Zr2InC MAX phase
functional: SevenNet-0 (machine-learned potential)
average volume per atom: 19 Å³/atom